ZrNi3Zn9 (space group No. 12), (021) face, nonmagnetic calculation by r2SCAN meta-GGA => surface energy γ 1.47 J/m^2
LaV3O9 (space group No. 20), (110) face by r2SCAN meta-GGA => surface energy γ 0.44 J/m^2